r²SCAN predicts that hexagonal Sr5V3O12F (strontium vanadate fluoride) (P6_3/m, no. 176) has a volume of 15.3 Å³/atom.
r2SCANh gives rhombohedral Pb4SnTeS4 (R3m, no. 160) a volume of 27.6 Å³/atom.
r²SCAN gives tetragonal Ti5Ir3 (P4/mmm, no. 123) a volume of 15.2 Å³/atom.
r2SCAN+rVV10 predicts that tetragonal BaCu4S4 (I4/m, no. 87) has a volume of 18.6 Å³/atom.
r²SCAN predicts that orthorhombic NaYGeO4 (Pnma, no. 62) has a volume of 13.8 Å³/atom.
r²SCAN gives orthorhombic Y2GaSe (Cmcm, no. 63) a volume of 23.9 Å³/atom.
r²SCAN gives orthorhombic MgTeO3 (magnesium tellurite) (Pbca, no. 61) a volume of 14.6 Å³/atom.
r2SCAN+rVV10 gives orthorhombic Ag2SnSe2S (Cmc2_1, no. 36) a volume of 26.1 Å³/atom.